First-principles data

Formula & Space group & System & Functional & Result & measured \\
\hline
CsCaTlF$_4$ & I4mm, #107 & - & HSE06 & theoretical E$_g$^dir 5.777 eV; hole eff. mass (directional harmonic avg.) 1.675 mₑ & - \\
Ga2AlBSb4 & P-42m & - & HSE06 & theoretical E$_g$^dir 0.878 eV; hole eff. mass (directional harmonic avg.) 0.136 mₑ & - \\
CsSnCO$_3$F & P$\bar{6}$m2, #187 & - & DD-r2SCANH & theoretical E$_g$^dir 5.012 eV & - \\
Ag2MgSiS3Se & Cm & - & DSH & theoretical E$_g$^dir 2.844 eV & - \\
In3GaSe2S2 & Cm & at 6 GPa & r2SCAN+D3(BJ) & theoretical E$_g$^dir 1.183 eV & - \\
Ga$_2$S$_3$ & Imm2, #44 & +0.5% biaxial strain in the (001) plane & HSE06 & theoretical E$_g$^dir 2.752 eV & unstrained Ga2S3 (α, monoclinic, Cc): optical gap = 3.44 eV \\
Zr$_3$N$_4$ & R$\bar{3}$m, #166 & +1.6% biaxial strain in the (0001) plane & evGW0@r2SCAN & theoretical E$_g$^dir 1.562 eV & unstrained Zr3N4 (cubic (c-Zr3N4), I-43d): band gap = 1.6 eV \\
Na2ZnSiS2Se2 & Fmm2 & -1.2% biaxial strain in the (010) plane & HSE06 & theoretical E$_g$^dir 2.564 eV & - \\
MgZn$_2$S$_2$Te & Imm2, #44 & -2.4% uniaxial strain along [100] & DD-r2SCANH & theoretical E$_g$^dir 2.550 eV & - \\
CsTlIn$_2$Br$_4$ & P2/m, #10 & - & AM05 & theoretical E$_g$^dir 2.273 eV & - \\
K$_2$GeBr$_4$ & C2/m, #12 & - & r2SCAN & theoretical E$_g$^dir 2.856 eV & - \\
MgCd$_2$WN$_4$ & I$\bar{4}$2m, #121 & on the lattice of MgZn2WN4 & HSE06 & theoretical E$_g$^dir 3.921 eV & - \\
CsRbTe2 & Pmc21 & +2% biaxial strain in the (001) plane, other dimensions held & DD-r2SCANH & theoretical E$_g$^dir 2.539 eV & - \\
RbN$_3$ & R$\bar{3}$m, #166 & on the lattice of KN3 & evGW0@r2SCAN & theoretical E$_g$^dir 7.556 eV & - \\
MgBr$_2$ & I$\bar{4}$2d, #122 & - & HISS & theoretical E$_g$^dir 6.097 eV & MgBr2 (P-3m1): band gap = 8.2 eV \\
Mg$_4$HgSTe$_4$ & R3m, #160 & - & HSE06 & theoretical E$_g$^dir 1.469 eV; hole eff. mass (directional harmonic avg.) 0.295 mₑ & - \\
Ca$_6$S$_5$Se & C2/m, #12 & at 8 GPa & PBEsol+D3(BJ) & theoretical E$_g$^dir 2.725 eV & - \\
Ga4TeSeS2 & Cm & -1% biaxial strain in the (100) plane & rVV10 & theoretical E$_g$^dir 0.619 eV & - \\
BeZn$_3$O$_4$ & I$\bar{4}$2m, #121 & - & DD-PBE0 & theoretical E$_g$^dir 4.135 eV & - \\
Hf2ZrTiO8 & Cmm2 & - & HSE06 & theoretical E$_g$^dir 4.336 eV & - \\
Cd$_3$Sn$_2$ZnO$_6$ & C2, #5 & - & r2SCAN & theoretical E$_g$^dir 1.826 eV & - \\
Sr$_6$Se$_3$TeS$_2$ & C2/m, #12 & on the lattice of Ba6Se3TeS2 & WC & theoretical E$_g$^dir 2.110 eV & - \\
Pb2Sn2SeTe3 & R3m & +1% biaxial strain in the (0001) plane, other dimensions held & PBEsol0 & theoretical E$_g$^dir 1.100 eV; ΔE vs. the undeformed cell 2.080 meV atom⁻¹; half-trace of the in-plane stress tensor (compression negative) 1.030 GPa & - \\
cubic ZnO$_2$ & - & - & PBEsol & theoretical E$_g$^dir 2.358 eV & - \\
SnMg$_3$O$_4$ & P$\bar{4}$m2, #115 & - & HSE06 & theoretical E$_g$^dir 0.784 eV & - \\
Al2Se2Te & I41md & - & HSE06 & theoretical E$_g$^dir 3.479 eV; hole eff. mass (directional harmonic avg.) 1.527 mₑ & - \\
Mg2Zn3O5 & I-4m2 & at 6 GPa & PBEsol & theoretical E$_g$^dir 1.415 eV & Zn0.6Mg0.4O (alloy, wurtzite, P63mc): optical gap = 4.35 eV (film, 298 K, approximate, excitonic absorption edge, barrier layers, optical transmittance) \\
NaGaIn$_2$F$_6$ & R$\bar{3}$m, #166 & - & DD-PBE0 & theoretical E$_g$^dir 5.112 eV & - \\
Hf2PtS6 & P-3m1 & - & GLLB-SC & theoretical E$_g$^dir 2.256 eV & - \\
Mg$_2$CdZnO$_4$ & I$\bar{4}$2m, #121 & +0.8% biaxial strain in the (001) plane & PBE0-1/3 & theoretical E$_g$^dir 4.448 eV & - \\
zinc blende BeSe & - & - & HSE06 & theoretical E$_g$^dir 5.399 eV & smallest direct gap = 5.5 eV (zincblende, direct gap at zone centre) \\
ScInN$_2$ & R$\bar{3}$m, #166 & at 15 GPa & WC & theoretical E$_g$^dir 2.988 eV & - \\